Within SCAN, Ca6CuPd2Au3 (Cmmm) (remark: doubtful: it includes the strain energy of another functional's geometry) is found to have a formation energy of -0.7 eV per atom.

CoTaHf3Zr (Imm2) was studied in DFT-r2SCAN (remark: doubtful), where its formation energy equals 0.0 eV per atom.

Sr4PSbCl2 (P2/m) was studied in PET-MAD-S 1.6 (machine-learned potential), where its formation energy equals -1.9 eV per atom.

Pt2RhMg3 (P-3m1) was studied in optPBE-vdW (remark: doubtful: it includes the strain energy of another functional's geometry), where its formation energy equals -0.8 eV per atom.

Fe6Pt5Ni (Immm) was studied in PET-OMat-S (machine-learned potential), where its formation energy equals -0.2 eV per atom.

Within DFT-HSE06, BiNbO4 (C2/c) is found to have a formation energy of -2.1 eV per atom.

Al4RhIr2Ca (R-3m) was studied in DFT-PBEsol, where its formation energy equals -0.8 eV per atom.

Within rev-vdW-DF2, TaAlSe2S2 (P-1) is found to have a formation energy of -0.9 eV per atom.

Within MS0, ordered MgGe0.5Si0.5O3 (P2_1/c) (remark: doubtful: it includes the strain energy of another functional's geometry) is found to have a formation energy of -2.5 eV per atom.

Zr4Mg3 (P6_3/m) was studied in DFT-PBEsol, where its formation energy equals 0.0 eV per atom.

Ti2PtSiGe (Pmc21) was studied in BLYP (remark: doubtful: it includes the strain energy of another functional's geometry), where its formation energy equals -0.6 eV per atom.

cubic calcium fluoride was studied in DFT-r2SCAN, where its formation energy equals -4.2 eV per atom. Experimentally, CaF2 (Fm-3m) has a formation enthalpy of -1215 kJ/mol (fluorite, 298 K).